The reaction C3H4F3S* → C3H3F3 + S* + H* at a full inhibitor layer of CF3C2H4SH (bound by CF3C2H4SH + NH2* → C3H4SF3* + NH3; 3.4 per nm²) on amorphous Si3N4, surface groups: 4.3 NH2/nm² + 4.3 NH/nm² (lateral cell area: 1.16 nm²) was studied in r2SCAN+rVV10 (remark: one patch of a glass that a learned potential made; the slab has a lower form), where its Bader charge on the reacting N atom in the transition state equals -1.80 e, its Bader charge on the reacting S atom in the transition state equals -1.09 e and its Bader charge on the reacting H atom in the transition state equals 0.45 e.